First-principles data

Within r²SCAN+rVV10, the reaction Br* + H* → HBr(g) (recombinative desorption) at the two atoms of one dimer (Si-Br and Ge-H) on otherwise clean Si(001)-2×1 (2.36 nm² cell) is found to have a zero-point energy correction to the reaction energy to the separated products of -0.08 eV.